First-principles data

compound	system	functional	remark	result
a-InZnO (In:Zn = 2:1)	In atom (bonded to 6 O; 2.74 Å from the defect) at interstitial H (charge +1; as a hydroxyl; nearest metals Zn at 2.4 Å, Zn at 2.6 Å, In at 2.7 Å, In at 2.9 Å and In at 2.9 Å)	LAK on r2SCAN geometries	such values missed their lab check, which had only other elements; a learned potential made the glass	quadrupole coupling C_Q of ¹¹⁵In 161 MHz
amorphous form of In$_2$O$_3$	In atom (neighbours O at 2.15, 2.20, 2.26, 2.32 and 2.38 Å; H at 1.80 Å; nearest metal In at 3.33 Å; 1.8 Å from the defect) at an O vacancy holding one H (charge +1; as H on metal; the missing O was bonded to 4 In; nearest metals In at 2.0 Å, In at 2.4 Å, In at 2.5 Å, In at 2.6 Å and In at 3.4 Å)	LAK on r2SCAN geometries	such values missed their lab check, which had only other elements; a learned potential made the glass	quadrupole coupling C_Q of ¹¹⁵In -327 MHz; field-gradient asymmetry η 0.57
a-InGaO (In:Ga = 3:1)	In atom (bonded to 5 O at 2.08 to 2.28 Å), quenched structure 5, no defects	r2SCAN with semicore states	such values missed their lab check, which had only other elements; a learned potential made the glass	quadrupole coupling C_Q of ¹¹⁵In 158 MHz
a-InZnO (In:Zn = 5:1)	In atom (bonded to 6 O; to 5 O without the defect; 2.90 Å from the defect) at an O vacancy (charge +2; the missing O was bonded to 4 In; nearest metals In at 1.8 Å, In at 2.4 Å, In at 2.9 Å, In at 3.0 Å and Zn at 3.2 Å)	HSE06 on r2SCAN geometries	such values missed their lab check, which had only other elements; a learned potential made the glass	quadrupole coupling C_Q of ¹¹⁵In -247 MHz
a-In–Ga–Zn–O with cation ratio In:Ga:Zn = 2:3:1	In atom (bonded to 6 O; 2.65 Å from the defect) at interstitial H (charge -1; as a hydroxyl; nearest metals Zn at 2.3 Å, Ga at 2.5 Å, In at 2.7 Å, In at 3.0 Å and Ga at 3.1 Å)	LAK on r2SCAN geometries	such values missed their lab check, which had only other elements; a learned potential made the glass; it may ionize in a larger cell; metals trap two of the electrons, and in HSE06 such forms are almost never as stable as charge +1; includes a lasting rearrangement of the glass	quadrupole coupling C_Q of ¹¹⁵In 150 MHz
amorphous In-Ga oxide (In:Ga = 1:2)	In atom (bonded to 5 O; 3.28 Å from the defect) at an O vacancy holding two H (charge +2; as one H on metal and a hydroxyl; the missing O was bonded to 2 Ga; nearest metals Ga at 1.8 Å, Ga at 2.0 Å, Ga at 2.7 Å, In at 3.3 Å and In at 3.5 Å)	LAK on r2SCAN geometries	such values missed their lab check, which had only other elements; a learned potential made the glass	quadrupole coupling C_Q of ¹¹⁵In 259 MHz
a-In–Ga–Zn–O with cation ratio In:Ga:Zn = 5:1:3	In atom (bonded to 5 O; 3.38 Å from the defect) at interstitial H (charge -1; as H on metal; nearest metals Zn at 1.7 Å, In at 1.9 Å, In at 2.7 Å, In at 3.3 Å and Ga at 3.3 Å)	LAK on r2SCAN geometries	such values missed their lab check, which had only other elements; a learned potential made the glass; usually not the lowest form at this charge	quadrupole coupling C_Q of ¹¹⁵In -255 MHz
a-InGaO (In:Ga = 1:1)	In atom (bonded to 5 O and 1 H; to 6 O without the defect; 2.01 Å from the defect) at an O vacancy holding one H (charge -1; as H on metal; the missing O was bonded to 2 In and 2 Ga; nearest metals Ga at 1.9 Å, In at 2.1 Å, In at 2.2 Å, Ga at 2.3 Å and Ga at 3.6 Å)	HSE06 on r2SCAN geometries	such values missed their lab check, which had only other elements; a learned potential made the glass; metals trap two of the electrons, and in HSE06 such forms are almost never as stable as charge +1	quadrupole coupling C_Q of ¹¹⁵In -200 MHz
a-InZnO (In:Zn = 1:3)	In atom (bonded to 5 O; to 6 O without the defect; 2.12 Å from the defect) at an O vacancy with one H 2.5 Å away (charge -1; as H on metal; the missing O was bonded to 1 In and 3 Zn; the metals nearest to the vacant site are Zn at 1.5 Å, Zn at 1.7 Å, In at 2.1 Å, Zn at 2.1 Å and Zn at 3.1 Å)	DFT (r2SCAN)	such values missed their lab check, which had only other elements; a learned potential made the glass; it may ionize in a larger cell; metals trap two of the electrons, and in HSE06 such forms are almost never as stable as charge +1	quadrupole coupling C_Q of ¹¹⁵In -109 MHz; field-gradient asymmetry η 0.72
a-In–Ga–Zn–O with cation ratio In:Ga:Zn = 1:4:1	In atom (bonded to 5 O; 2.67 Å from the defect) at interstitial H (charge +1; as a hydroxyl; nearest metals Zn at 2.4 Å, Ga at 2.5 Å, Ga at 2.5 Å, In at 2.7 Å and In at 2.8 Å)	LAK on r2SCAN geometries	such values missed their lab check, which had only other elements; a learned potential made the glass	quadrupole coupling C_Q of ¹¹⁵In -88 MHz
a-In–Ga–Zn–O with cation ratio In:Ga:Zn = 3:2:1	In atom (bonded to 5 O; 3.36 Å from the defect) at an O vacancy holding two H (charge 0; as two H on metals; the missing O was bonded to 1 In, 1 Ga and 1 Zn; nearest metals Ga at 1.8 Å, Zn at 1.9 Å, In at 2.2 Å, Ga at 3.2 Å and Ga at 3.5 Å)	DFT (r2SCAN)	such values missed their lab check, which had only other elements; a learned potential made the glass; the sign means little, as η is near 1	quadrupole coupling C_Q of ¹¹⁵In -80 MHz; field-gradient asymmetry η 0.91
a-InZnO (In:Zn = 1:2)	In atom (bonded to 6 O; 3.78 Å from the defect) at an O vacancy holding one H (charge -1; as H on metal; the missing O was bonded to 2 In and 2 Zn; nearest metals Zn at 1.9 Å, In at 2.1 Å, Zn at 2.4 Å, In at 2.5 Å and Zn at 2.9 Å)	DFT (r2SCAN)	such values missed their lab check, which had only other elements; a learned potential made the glass; it may ionize in a larger cell; metals trap two of the electrons, and in HSE06 such forms are almost never as stable as charge +1; includes a lasting rearrangement of the glass; the sign means little, as η is near 1	quadrupole coupling C_Q of ¹¹⁵In 101 MHz; field-gradient asymmetry η 0.93
amorphous In-Ga-Zn oxide (In:Ga:Zn = 3:1:1)	In atom (bonded to 5 O; 3.98 Å from the defect) at an O vacancy with one H 2.7 Å away (charge -1; as H on metal; the missing O was bonded to 2 In and 1 Ga; the metals nearest to the vacant site are In at 1.5 Å, Ga at 1.7 Å, In at 2.9 Å, Zn at 3.2 Å and In at 3.3 Å)	HSE06 on r2SCAN geometries	such values missed their lab check, which had only other elements; a learned potential made the glass; metals trap two of the electrons, and in HSE06 such forms are almost never as stable as charge +1; includes a lasting rearrangement of the glass	quadrupole coupling C_Q of ¹¹⁵In -253 MHz
amorphous In-Ga oxide (In:Ga = 2:1)	In atom (bonded to 6 O at 2.08 to 2.42 Å), defect-free, quenched sample 8	r2SCAN with semicore states	such values missed their lab check, which had only other elements; a learned potential made the glass	quadrupole coupling C_Q of ¹¹⁵In 330 MHz
a-In–Ga–Zn–O with cation ratio In:Ga:Zn = 5:1:6	In atom (bonded to 5 O; to 6 O without the defect; 3.47 Å from the defect) at interstitial H (charge +1; as a hydroxyl; nearest metals Ga at 2.4 Å, In at 2.6 Å, Zn at 2.9 Å, In at 3.1 Å and In at 3.2 Å)	HSE06 on r2SCAN geometries	such values missed their lab check, which had only other elements; a learned potential made the glass	quadrupole coupling C_Q of ¹¹⁵In 195 MHz
amorphous In-Ga-Zn oxide (In:Ga:Zn = 2:1:1)	In atom (bonded to 5 O; to 6 O without the defect; 2.16 Å from the defect) at an O vacancy (charge 0; the missing O was bonded to 1 In, 2 Ga and 1 Zn; nearest metals Ga at 1.6 Å, Ga at 1.6 Å, In at 2.2 Å, Zn at 2.4 Å and In at 3.7 Å)	DFT (r2SCAN)	such values missed their lab check, which had only other elements; a learned potential made the glass; the sign means little, as η is near 1	quadrupole coupling C_Q of ¹¹⁵In -205 MHz; field-gradient asymmetry η 0.93
a-In–Ga–Zn–O with cation ratio In:Ga:Zn = 2:1:3	In atom (neighbours O at 2.05, 2.17, 2.20, 2.22 and 2.26 Å; nearest metal Zn at 3.29 Å; 2.57 Å from the defect) at interstitial H (charge +1; as a hydroxyl; nearest metals In at 2.5 Å, In at 2.6 Å, Ga at 2.6 Å, Zn at 2.7 Å and In at 2.7 Å)	DFT (r2SCAN)	such values missed their lab check, which had only other elements; a learned potential made the glass	quadrupole coupling C_Q of ¹¹⁵In -256 MHz; field-gradient asymmetry η 0.86
amorphous In-Ga-Zn oxide (In:Ga:Zn = 4:1:1)	In atom (bonded to 6 O; 2.68 Å from the defect) (the lower in coupling of 2 such) at interstitial H (charge +1; as a hydroxyl; nearest metals In at 2.6 Å, In at 2.7 Å, In at 2.7 Å, In at 3.0 Å and In at 3.1 Å)	HSE06 on r2SCAN geometries	such values missed their lab check, which had only other elements; a learned potential made the glass	quadrupole coupling C_Q of ¹¹⁵In -209 MHz
a-In–Ga–Zn–O with cation ratio In:Ga:Zn = 1:3:2	In atom (bonded to 6 O; 3.61 Å from the defect) at interstitial H (charge -1; as a hydroxyl; nearest metals Zn at 2.3 Å, Zn at 2.4 Å, Ga at 2.6 Å, In at 2.6 Å and In at 3.0 Å)	HSE06 on r2SCAN geometries	such values missed their lab check, which had only other elements; a learned potential made the glass; metals trap two of the electrons, and in HSE06 such forms are almost never as stable as charge +1	quadrupole coupling C_Q of ¹¹⁵In 120 MHz
InGaZnO$_4$ quenched into the amorphous state at 3 K ps⁻¹	In atom (neighbours O at 2.01, 2.02, 2.12, 2.33 and 2.43 Å; nearest metal In at 3.14 Å; 3.89 Å from the defect) at interstitial H (charge +1; as a hydroxyl; nearest metals Ga at 2.3 Å, Ga at 2.6 Å, In at 2.8 Å, Zn at 2.9 Å and In at 3.0 Å)	LAK on r2SCAN geometries	such values missed their lab check, which had only other elements; a learned potential made the glass; includes a lasting rearrangement of the glass; the sign means little, as η is near 1	quadrupole coupling C_Q of ¹¹⁵In -307 MHz; field-gradient asymmetry η 0.97
a-InZnO (In:Zn = 1:1)	In atom (bonded to 5 O; 3.97 Å from the defect) at interstitial H (charge -1; as H on metal; nearest metals Zn at 1.7 Å, Zn at 1.8 Å, Zn at 2.8 Å, Zn at 3.1 Å and In at 3.5 Å)	LAK on r2SCAN geometries	such values missed their lab check, which had only other elements; a learned potential made the glass; usually not the lowest form at this charge	quadrupole coupling C_Q of ¹¹⁵In 286 MHz
a-In–Ga–Zn–O with cation ratio In:Ga:Zn = 4:2:3	In atom (bonded to 5 O; 3.78 Å from the defect) at an O vacancy with one H 3.4 Å away (charge -1; as H on metal; the missing O was bonded to 1 In, 1 Ga and 2 Zn; the metals nearest to the vacant site are In at 1.4 Å, In at 2.1 Å, In at 2.1 Å, Zn at 3.0 Å and Ga at 3.4 Å)	DFT (r2SCAN)	such values missed their lab check, which had only other elements; a learned potential made the glass; metals trap two of the electrons, and in HSE06 such forms are almost never as stable as charge +1	quadrupole coupling C_Q of ¹¹⁵In -185 MHz; field-gradient asymmetry η 0.64
a-In–Ga–Zn–O with cation ratio In:Ga:Zn = 10:1:1	In atom (bonded to 6 O; 3.75 Å from the defect) at interstitial H (charge +1; as a hydroxyl; nearest metals In at 2.8 Å, Zn at 2.8 Å, In at 2.9 Å, Ga at 3.4 Å and In at 3.7 Å)	LAK on r2SCAN geometries	such values missed their lab check, which had only other elements; a learned potential made the glass; includes a lasting rearrangement of the glass	quadrupole coupling C_Q of ¹¹⁵In -189 MHz
a-In–Ga–Zn–O with cation ratio In:Ga:Zn = 2:1:2	In atom (bonded to 6 O; 3.74 Å from the defect) at interstitial H (charge -1; as H on metal; nearest metals Zn at 1.7 Å, Zn at 1.7 Å, In at 3.2 Å, In at 3.2 Å and Zn at 3.5 Å)	HSE06 on r2SCAN geometries	such values missed their lab check, which had only other elements; a learned potential made the glass; usually not the lowest form at this charge	quadrupole coupling C_Q of ¹¹⁵In 295 MHz
amorphous In-Ga-Zn oxide (In:Ga:Zn = 1:1:2)	In atom (bonded to 5 O; to 6 O without the defect; 2.33 Å from the defect) at an O vacancy (charge +2; the missing O was bonded to 2 In and 1 Ga; nearest metals In at 2.3 Å, In at 2.3 Å, Ga at 3.2 Å, Ga at 3.3 Å and Ga at 3.3 Å)	LAK on r2SCAN geometries	such values missed their lab check, which had only other elements; a learned potential made the glass; includes a lasting rearrangement of the glass	quadrupole coupling C_Q of ¹¹⁵In 288 MHz